Simulation summary

When orthorhombic RbKGeAs2 (Ima2) is calculated with HSE06 hybrid DFT, the K–neighbour distance averaged over the 10 closest atoms is 3.656 Å.